Relaxed structures from a DFT study of the aqueous cleavage of the Si-N bond of Si(NHSiH3)F2-NHSiH3 (a cluster model of silicon nitride) by H2F3⁻; 3 further explicit waters

They can include metastable forms and fragments. Learned potentials proposed many of the starting structures.

The reactants' complex (5 F, 16 H, 2 N, 3 O and 3 Si atoms, charge -1, singlet), relaxed in B3LYP-D4 in a continuum of water:
29
pbc="F F F"
F 1.109 -1.449 -1.848
Si 1.355 -1.415 -0.246
F 2.637 -2.384 -0.095
N 0.099 -2.113 0.627
Si -0.107 -3.661 1.386
N 1.669 0.192 0.146
Si 1.664 1.01 1.681
F -1.095 3.66 -0.147
F 2.141 2.012 -2.092
F -1.958 2.19 1.373
O -1.497 0.06 -2.287
O -0.202 2.43 -2.282
O -2.16 -0.236 0.358
H -0.728 -1.494 0.684
H -1.4 -4.26 0.971
H -0.116 -3.545 2.867
H 1.008 -4.545 0.979
H 1.986 0.778 -0.64
H 1.308 2.43 1.459
H 0.682 0.357 2.576
H 2.994 0.968 2.347
H 1.114 2.2 -2.174
H -1.526 2.924 0.623
H -0.811 -0.608 -2.447
H -1.774 -0.08 -1.346
H -0.532 2.907 -1.474
H -0.687 1.559 -2.296
H -2.108 0.664 0.771
H -3.062 -0.548 0.525

The products' complex (5 F, 16 H, 2 N, 3 O and 3 Si atoms, charge -1, singlet), relaxed in B3LYP-D4 in a continuum of water:
29
pbc="F F F"
F -0.867 1.923 1.446
Si -1.405 2.038 -0.175
F 0.092 2.777 -0.593
N -0.571 0.306 -0.484
Si -0.817 -0.506 -2.063
N -1.149 -1.621 1.684
Si -0.261 -3.075 1.35
F -2.829 1.216 0.223
F -1.861 2.076 -1.813
F -2.104 3.538 0.119
O 1.404 0.643 2.434
O 2.747 -0.224 0.13
O 2.378 1.798 -1.704
H 0.438 0.396 -0.312
H -0.163 -1.833 -1.955
H -2.262 -0.689 -2.289
H -0.163 0.275 -3.129
H -0.768 -1.006 2.405
H 1.079 -2.691 0.842
H -0.066 -3.977 2.519
H -1.005 -3.818 0.304
H -0.887 -0.344 0.274
H 1.551 2.199 -1.362
H 1.852 0.326 1.618
H 0.605 1.101 2.11
H 2.373 -1.043 -0.23
H 2.659 0.446 -0.592
H -2.154 -1.722 1.839
H 2.154 1.491 -2.595

An intermediate (5 F, 16 H, 2 N, 3 O and 3 Si atoms, charge -1, singlet), relaxed in B3LYP-D4 in a continuum of water:
29
pbc="F F F"
F -1.212 1.017 3.127
Si -1.244 0.25 1.636
F -2.726 -0.475 1.937
N 0.488 1.072 1.239
Si 1.946 0.43 2.089
N -1.24 -0.606 -0.117
Si -0.826 -2.358 -0.222
F -1.981 1.593 0.9
F -0.398 -1.093 2.241
F 0.642 0.833 -1.561
O -1 2.951 -1.39
O -0.426 -0.226 -3.765
O 2.765 -0.75 -1.517
H 0.382 2.068 1.468
H 3.047 1.377 1.795
H 2.265 -0.897 1.537
H 1.682 0.401 3.538
H -0.61 -0.087 -0.766
H -1.112 -2.766 -1.618
H -1.678 -3.118 0.71
H 0.613 -2.508 0.058
H 0.667 1.071 0.213
H 1.969 -0.163 -1.526
H -1.465 2.641 -0.593
H -0.35 2.228 -1.548
H -0.557 -1.159 -3.541
H -0.016 0.167 -2.956
H -2.179 -0.457 -0.505
H 2.554 -1.433 -0.863

An intermediate (5 F, 16 H, 2 N, 3 O and 3 Si atoms, charge -1, singlet), relaxed in B3LYP-D4 in a continuum of water:
29
pbc="F F F"
F -0.247 -1.984 2.002
Si 0.61 -0.734 1.243
F 1.571 -0.539 2.641
N 1.689 0.779 0.512
Si 3.33 0.419 -0.115
N -0.369 -0.858 -0.296
Si 0 -1.955 -1.582
F -0.471 0.465 1.858
F 1.776 -1.83 0.623
F -4.06 0.512 -0.197
O 0.085 2.328 -1.466
O -2.883 -1.477 0.425
O -1.944 2.232 0.388
H -2.731 1.718 0.116
H 3.967 1.722 -0.432
H 3.207 -0.376 -1.349
H 4.117 -0.264 0.927
H -0.675 0.049 -0.653
H -1.059 -1.814 -2.621
H 1.299 -1.738 -2.273
H -0.029 -3.355 -1.091
H 1.768 1.453 1.282
H -1.451 1.619 0.973
H 1.149 1.284 -0.216
H -0.698 2.377 -0.864
H -2.912 -1.616 1.385
H -3.567 -0.361 0.092
H -1.897 -1.291 0.2
H 0.424 3.235 -1.513

An intermediate (5 F, 16 H, 2 N, 3 O and 3 Si atoms, charge -1, singlet), relaxed in B3LYP-D4 in a continuum of water:
29
pbc="F F F"
F 0.143 0.701 -2.38
Si -0.794 0.389 -0.962
F -1.709 -0.002 0.457
N 0.608 0.792 0.027
Si 1.841 1.911 -0.516
N -2.001 1.493 -1.5
Si -2.017 2.409 -2.965
F 2.486 -1.342 2.946
F -0.905 -1.199 -1.429
F 0.478 -1.265 4.091
O 0.087 -3.232 0.307
O 1.958 -1.513 0.56
O -1.401 -2.058 2.249
H 0.364 0.926 1.011
H 2.793 1.251 -1.439
H 2.585 2.34 0.696
H 1.291 3.121 -1.175
H -2.809 1.609 -0.892
H -0.885 3.363 -3.079
H -3.278 3.198 -2.967
H -2.011 1.564 -4.188
H 1.463 -0.652 0.318
H 1.399 -1.296 3.585
H -0.48 -2.928 1.068
H -0.349 -2.833 -0.468
H 1.257 -2.268 0.461
H 2.204 -1.444 1.57
H -0.767 -1.759 2.935
H -1.549 -1.274 1.681

An intermediate (5 F, 16 H, 2 N, 3 O and 3 Si atoms, charge -1, singlet), relaxed in B3LYP-D4 in a continuum of water:
29
pbc="F F F"
F 1.504 2.041 1.002
Si 1.19 0.431 1.195
F 2.773 0.068 0.597
N 1.581 -0.309 2.704
Si 3.055 -1.095 3.137
N 0.489 -0.358 -0.194
Si 1.331 -1.45 -1.249
F -0.402 0.863 1.785
F -3.909 0.818 -0.218
F -1.826 0.281 -3.621
O -2.055 2.225 0.192
O -2.87 -0.992 -1.846
O -0.37 1.893 -1.87
H 0.851 -0.302 3.414
H 2.885 -1.601 4.526
H 4.235 -0.191 3.131
H 3.384 -2.257 2.272
H 0.072 1.165 -1.374
H 2.064 -2.531 -0.54
H 2.293 -0.743 -2.13
H 0.305 -2.092 -2.113
H -3.318 -0.361 -1.226
H -2.282 -0.268 -2.895
H -1.494 1.774 0.868
H -3.063 1.471 -0.022
H -3.565 -1.585 -2.173
H -0.516 -0.524 -0.135
H -0.853 1.427 -2.582
H -1.488 2.203 -0.633

An intermediate (5 F, 16 H, 2 N, 3 O and 3 Si atoms, charge -1, singlet), relaxed in B3LYP-D4 in a continuum of water:
29
pbc="F F F"
F 0.416 0.376 -1.758
Si -0.259 -1.179 -1.458
F -1.011 -2.658 -1.086
N -0.391 -0.707 0.322
Si -0.535 -1.998 1.584
N 1.141 -1.935 -2.074
Si 2.583 -1.186 -2.686
F -1.574 -0.738 -2.328
F 1.728 0.879 1.279
F 0.579 2.846 1.588
O -2.529 1.098 0.563
O -1.53 1.988 3.004
O -0.727 2.768 -0.797
H -1.229 -0.063 0.414
H -0.285 -1.31 2.87
H -1.903 -2.543 1.55
H 0.502 -3.014 1.329
H 1.138 -2.953 -2.067
H 3.501 -2.288 -3.073
H 3.264 -0.344 -1.672
H 2.332 -0.346 -3.884
H 1.216 1.809 1.433
H 0.412 -0.091 0.573
H -2.059 1.76 0.005
H -2.313 1.386 1.481
H -1.221 1.229 3.522
H -0.722 2.329 2.549
H -0.231 2.878 0.046
H -0.294 2.008 -1.229
